According to r²SCAN, the Li_i-O_i associate in Si (charge +1, Cs symmetry, local vibrational mode: the 2nd highest of 4) has a fraction of the mode's kinetic energy on a Si atom 1.65 Å from the defect's O atom (larger fraction of 2 such atoms) of 0.44, a squared amplitude of the normalised mass-weighted eigenvector on a Si atom 1.65 Å from the defect O, smaller of 2 such values of 0.39 and a kinetic energy distribution (KED) fraction for the Li atom in the defect of 0.10.